DFT results

* ZnAl2SeTe3 (P1): hybrid DFT (HSE06) enthalpy of formation -0.7 eV per atom
* TaNbCSe2 (P3m1): rev-vdW-DF2 enthalpy of formation -0.9 eV per atom
* AgBSe2 (I-42d): MACE-MPA-0 (machine-learned potential) enthalpy of formation -0.1 eV per atom
* Nb2VC2 (C2/m): DFT (r2SCAN) enthalpy of formation -0.7 eV per atom
* Sr3Cu3Zn8 (Immm): TPSS (remark: doubtful: it includes the strain energy of another functional's geometry) enthalpy of formation -0.1 eV per atom
* AgIn3P2Te2 (P-4m2): BLYP (remark: doubtful: it includes the strain energy of another functional's geometry) enthalpy of formation -0.3 eV per atom
* ordered Sn0.75Ge0.25C (Cm): DFT-PBEsol enthalpy of formation 0.8 eV per atom
* NaFeGe2O6 (C2/c): hybrid DFT (HSE06) (remark: not the ground state) enthalpy of formation -1.8 eV per atom
* AuAsTe (C2/m): hybrid DFT (HSE06) (remark: doubtful: it includes the strain energy of another functional's geometry) enthalpy of formation 0.0 eV per atom
* La3YLu4O12 (Pm): MACE-MPA-0 (machine-learned potential) enthalpy of formation -3.7 eV per atom
* BaCaWO3F4 (Cc): DFT-PBEsol enthalpy of formation -3.2 eV per atom
* YCo2P2 (P4/nmm): SevenNet-0 (machine-learned potential) enthalpy of formation -1.0 eV per atom
* BaSr2V2O8 (R3m): DFT (r2SCAN) enthalpy of formation -3.1 eV per atom
* Sc6Se5 (C2/m): PET-OMat-S (machine-learned potential) enthalpy of formation -1.4 eV per atom
* Al4Se3S2 (C2/m): AM05 (remark: doubtful: it includes the strain energy of another functional's geometry) enthalpy of formation -0.7 eV per atom
* Cs2Au4AsP (Amm2): TPSS enthalpy of formation -0.3 eV per atom
* MoRh6Ga (P4/mmm): OFR2 enthalpy of formation -0.3 eV per atom
* HgZn2SSe2 (I-4m2): DFT (LDA) (remark: doubtful: it includes the strain energy of another functional's geometry) enthalpy of formation -0.5 eV per atom
* Ir5Pt3Ni2 (Cm): SevenNet-l3i5 (machine-learned potential) enthalpy of formation 0.1 eV per atom
* Pd2CuAgBr12 (C2/m): vdW-DF2 (remark: doubtful: it includes the strain energy of another functional's geometry) enthalpy of formation -0.4 eV per atom
* Zr2PtGe2 (P4/mbm): hybrid DFT (HSE06) (remark: doubtful: it includes the strain energy of another functional's geometry) enthalpy of formation -1.0 eV per atom
* RbSrCl3 (Pnma): DFT-PBEsol enthalpy of formation -2.3 eV per atom
* HfZr2TiN4 (P-6m2): hybrid DFT (HSE06) (remark: doubtful: it includes the strain energy of another functional's geometry) enthalpy of formation -1.7 eV per atom
* InAl4P3Sb2 (R3m): hybrid DFT (HSE06) enthalpy of formation -0.4 eV per atom
* LaScPd2 (P4/mmm): r2SCAN+SOC enthalpy of formation -0.8 eV per atom
* CrPt5 (P4/mmm): DFT (r2SCAN) (remark: doubtful) enthalpy of formation -0.1 eV per atom
* cubic antiperovskite Ba3SnO: vdW-DF (remark: doubtful: it includes the strain energy of another functional's geometry) enthalpy of formation -1.6 eV per atom
* Co4PdPt2Mn2 (C2/m): hybrid DFT (HSE06) (remark: doubtful: it includes the strain energy of another functional's geometry) enthalpy of formation -0.3 eV per atom
* La3InGa (Fmmm): hybrid DFT (HSE06) (remark: doubtful: it includes the strain energy of another functional's geometry) enthalpy of formation -0.5 eV per atom
* U4B3C5 (Pmm2): DFT (r2SCAN) enthalpy of formation -0.4 eV per atom
* ordered ZrSb0.5P0.5 (P63/mmc): SevenNet-l3i5 (machine-learned potential) enthalpy of formation -1.1 eV per atom
* W3Mo2Ge2Si8 (C2/m): DFT (LDA) (remark: doubtful: it includes the strain energy of another functional's geometry) enthalpy of formation -0.4 eV per atom